Q: What does r2SCAN meta-GGA give for a strontium substitutional on barium (site 1 of 2) in BaBr2 (P31m) (substitution level 1/9)?
A: The unit-cell edge length a is 8.525 Å, the lattice constant c is 4.818 Å, the average of the 9 shortest interatomic distances from the doping site is 3.272 Å and the change in cell volume per atom is -1.579 %.

Task: estimate the r2SCAN meta-GGA result for Sn2In7 (P-31m).
Answer: DOS within ~0.4 eV of EF 0.479 states/eV per atom